* α-quartz SiO2 in P3221, S on O's site next to interstitial O, charge +1, spin 1/2, about C1 symmetry, nucleus: S with 1 O at 1.57 Å and 1 Si at 2.17 Å, part of the defect and with the most spin: PBEsol on HSE06 geometries (remark: the sign means little, as η is near 1) ³³S nuclear quadrupole coupling constant 35.3 MHz